Sc₂Ni₂₁B₆ (scandium nickel boride) (Fm3̄m, #225) by DFT (PBE) → lattice constant a 10.54 Å [experiment: a = 10.585 Å (298 K)]